Computed values

* TiWB(131) surface in Cmcm: DFT (r2SCAN) specific surface energy 3.4 J/m^2